Formula; Space group; Case; Method; Remark; Result; measured
NbReSi; Ima2; -; r2SCAN; -; "intermediate-to-maximum principal plasma frequency ratio 0.90; solar absorptance αs (flat surface) 45 %; daylight transmittance at a film thickness of 10 nm 13 %; localised surface plasmon Q factor (−ε1/ε2) for 633 nm light 0.00; reflectance at 633 nm 55 %; reflectance difference between polarizations at 633 nm 5 points"; -
Ba2TiOF6; Cc; -; r2SCAN+U+rVV10; -; "elastic shear modulus 32 GPa; Young's modulus 83 GPa"; -
Nb₄VO₁₂; P1; -; r2SCAN+U, with HSE06's ε∞; -; "maximum thickness-extensional electromechanical coupling k_t² 20.3 %; highest longitudinal piezoelectric g constant 64.8 mV m/N; maximum energy harvesting figure of merit e31,f²/ε 14.1 GPa; k²_max (thickness-shear mode) 23.5 %"; -
K₄LiNb₅O₁₅; Pm; -; r2SCANh; -; theoretical energy band gap 3.25 eV; -
CuAlTe2; I-42d; -; r2SCAN's bands fitted to HSE06's (with spin-orbit coupling); -; electronic band gap used (HSE06 hybrid functional, spin-orbit effects included) 2.02 eV; -
B2 NiGa; -; -; r2SCAN; -; bulk elastic modulus 178 GPa; -
Ga₃AlN₄; Pm; -; r2SCAN; -; "phononic thermal conductivity κph parallel to the crystallographic a axis at 300 K from the BTE at the r2SCAN level 126.38 W/m·K; BTE-calculated b-direction phonon thermal conductivity κph at 300 K in r2SCAN 164.62 W/m·K; lattice thermal conductivity κL in the c direction at 300 K from the phonon BTE with the r2SCAN functional 132.12 W/m·K; Λ50 at 300 K (phonon BTE, r2SCAN) 607.7 nm; lattice contribution to the thermal conductivity at 300 K (directional average, single isotope per element, r2SCAN + BTE) 152.03 W/m·K; Γ_4ph/Γ_total of heat-carrying phonons at 300 K (r2SCAN, BTE) 3.0 %"; -
Y3Al2Sn2; Immm; -; r2SCAN+rVV10; -; magnetic moment 0.00 μB/atom; -
Ge2SeS; Pmc21; -; r2SCAN's bands fitted to HSE06's (with spin-orbit coupling); -; electronic band gap used (HSE06 hybrid functional, spin-orbit effects included) 1.51 eV; -
Sc₄AsSe₃; I4/mmm; -; r2SCAN with the coupling to phonons; -; γ (r2SCAN, with SOC correction if any) 11.36 mJ/(mol K²); -
HfNb₂C₃; P3̄m1; -; r2SCAN, from the Fermi surface; -; average plasma frequency 5.41 eV; -
NaTaN₂; Cm; -; HSE06; without LO-TO splitting; highest-frequency Γ mode without LO–TO splitting 691 cm-1; -
SrPrCo4P4; P4/mmm; -; r2SCAN; "4f moments left out; the magnetic order is undecided"; magnetic moment 0.00 μB/atom; -
MgTi₂O₄; Cc; -; r2SCAN+U; -; "mass per unit volume 4.13 g/cc; energy above the lowest-energy combination of other phases 97 meV per atom"; MgTi2O4 (spinel, Fd-3m): density 4.05 g/cm³ (pycnometry)
BaSm₂O₄; Pnma; -; Boltzmann equation in the hybrid HSE06; -; "relative weight of the Wigner coherence term in κ_lat at 300 K (BTE with the HSE06 hybrid functional) 12.00 %; ratio of maximum to minimum directional lattice thermal conductivity at 300 K from the Boltzmann transport equation with HSE06 2.52; lowest directional lattice thermal conductivity at 300 K from the Boltzmann transport equation with HSE06 2.28 W/m·K; HSE06 mean relative line width of the phonon modes at 300 K from the Peierls-Boltzmann equation 3.20 %; average lattice thermal conductivity at 300 K from the Boltzmann transport equation (HSE06) 3.53 W/m·K; average lattice thermal conductivity at 300 K for a grain size of 20 nm (HSE06) 1.9 W/m·K"; -
NbV₂B₄ (0 1 5); Immm; -; r2SCAN; -; work function φ 4.56 eV; -
ZnCr2O4; Fd-3m; -; r2SCAN; -; bulk elastic modulus 200 GPa; bulk modulus 183.1 GPa (spinel)
GaAl4Sb5; Imm2; temperature: 600; Boltzmann equation in r2SCAN+rVV10; -; "orientation-averaged phonon thermal conductivity at 600 K from r²SCAN Boltzmann transport calculations 15.41 W/m·K; lattice thermal conductivity along the least conductive direction at 600 K (BTE, r2SCAN) 13.74 W/m·K; κL,max/κL,min at 600 K (r2SCAN, BTE) 1.24; mean relative spectral width of the phonon modes at 600 K from Boltzmann transport theory at the r²SCAN level 0.95 %"; -
Ca4GeO6; R-3c; -; HSE06; -; largest eigenvalue of the κl tensor at 300 K (HSE06 + BTE) 6.25 W/m·K; -
Y6CN2; C2/m; -; r2SCAN; -; magnetic moment 0.00 μB/atom; -
SrIn2O4; Pnma; -; r2SCAN+rVV10; -; "CB to CB+1 separation ΔE at the CBM k-point 1.95 eV; minimum VB1–VB2 splitting over states near the VBM 0.00 eV; smallest principal effective mass of holes 2.67 m_e; hole effective mass in the heaviest direction 8.74 m_e; magnitude of the exchange splitting of the valence band edge 0.00 eV; energy separation to the next band at the valence band maximum 0.04 eV"; -
LiV₂O₅; Pmn2₁; -; r2SCAN+U; -; bulk elastic modulus 62 GPa; -
ThGeO4; I41/a; -; HSE06; -; formation energy per atom -2.88 eV atom⁻¹; -
SrCa(O₂)₂; C2; -; AMSET without the carriers' screening of phonons (r2SCAN's bands fitted to HSE06's, with spin-orbit coupling); -; "μn at 900 K from AMSET 1 cm²/Vs; maximum n-type power factor at 900 K (AMSET) 3.5 μW/(cm K²); Seebeck coefficient calculated with AMSET at 900 K and an electron concentration of 10¹⁹ cm⁻³ -539 μV K⁻¹; zT_max (n-type, 900 K, assumed κ_lat) 0.27; μe (AMSET, 900 K, second-best axis) 0.0 cm²/Vs; intrinsic electron–polar-phonon scattering rate at 900 K 1190.1 per ps"; -